Formula  Space group  System  Theory  Mean CLTE, 300 K to 1200 K (MD, universal potential) [10⁻⁶/K]
YRu₂B₂  Fddd, no. 70  temperature: 1200  PET-MAD, by classical dynamics  7.9